{"formula": "RbNa₂Au₃Sb₂", "sg": "R3̄m", "xc": "HSE06", "computed E_gap [eV]": 0.8}